With PET-OMAD-S+D3(BJ) (machine-learned potential), we obtain for PbCdI4 (P3m1) (+3.6% biaxial strain in the (0001) plane) a lowest optical phonon at the zone centre (negative if imaginary) of 21.13 cm⁻¹.

Calculations on KBiHf2O6 (Amm2, orthorhombic) with PBEsol yield a volume of 13.9 Å³/atom.

With PBEsol, we obtain for potassium fluoride (KF) (Fm-3m, cubic) (+2% uniaxial strain along [001]) (remark: doubtful) a hole mass (harmonic mean over directions) of 2.622 m_e.

With GFN1-xTB (tight binding), we obtain for SnSi5N8 (R-3m) a volume of 9.3 Å³/atom.